{"formula": "amorphous InGaZnO4 (cooled at 270 K/ps)", "case": "O atom (bonded to 3 In; 3.34 Å from the defect) at an O vacancy (charge 0; the missing O was bonded to 3 In and 1 Ga; nearest metals In at 1.5 Å, In at 2.1 Å, In at 2.4 Å, Ga at 2.8 Å and In at 3.7 Å)", "xc": "HSE06 on r2SCAN geometries", "remark": "such values missed their lab check; a learned potential made the glass", "C_Q (e²qQ/h) of ¹⁷O [MHz]": 4.73}